Holes in zinc-blende AlAs (F-43m) was studied in HSE06 + spin-orbit coupling, where its Seebeck coefficient at 300 K (doping 1e+18 per cm³) equals 491 μV/K, its Seebeck coefficient at 300 K (doping 1e+19 per cm³) equals 297 μV/K, its Seebeck coefficient at 300 K (doping 1e+20 per cm³) equals 133 μV/K and its Seebeck coefficient at 300 K (doping 1e+21 per cm³) equals 49 μV/K.

Within r2SCAN + spin-orbit coupling, electrons in β-ruthenium tetraphosphide (P-1) (remark: The undoped crystal's own electrons and holes change the coefficient by 10 μV/K or more up to 10¹⁸ per cm³ at 900 K, and the second set's often at heavier doping and lower temperature too. Those values hang on the gap, and on giving electrons and holes the same relaxation time. r2SCAN usually makes a gap too narrow. HSE06 gives these bands a gap of 1.92 eV) is found to have a Seebeck coefficient at 300 K (doping 1e+18 per cm³) of -485 μV/K, a Seebeck coefficient at 300 K (doping 1e+19 per cm³) of -293 μV/K, a Seebeck coefficient at 300 K (doping 1e+20 per cm³) of -144 μV/K and a Seebeck coefficient at 300 K (doping 1e+21 per cm³) of -66 μV/K.

Within HSE06 + spin-orbit coupling, holes in β-sodium metaaluminate is found to have a Seebeck coefficient at 300 K (doping 1e+18 per cm³) of 764 μV/K, a Seebeck coefficient at 300 K (doping 1e+19 per cm³) of 566 μV/K, a Seebeck coefficient at 300 K (doping 1e+20 per cm³) of 369 μV/K and a Seebeck coefficient at 300 K (doping 1e+21 per cm³) of 180 μV/K.

Within r2SCAN + spin-orbit coupling, electrons in BaTa2O6 (P-31m) (remark: The electrons are so heavy that they may hop rather than move in bands, which the calculation assumes) is found to have a Seebeck coefficient at 300 K (doping 1e+18 per cm³) of -832 μV/K, a Seebeck coefficient at 300 K (doping 1e+19 per cm³) of -634 μV/K, a Seebeck coefficient at 300 K (doping 1e+20 per cm³) of -436 μV/K and a Seebeck coefficient at 300 K (doping 1e+21 per cm³) of -238 μV/K.